Simulation summary

Ru2CaBaO8 (space group R-3, No. 148) was studied in r2SCAN meta-GGA, where its magnetic moment equals 0.0 μB/atom. Ba4Cu3SnO9 (space group Pm-3n) was studied in r2SCAN meta-GGA, where its magnetic moment equals 0.0 μB/atom.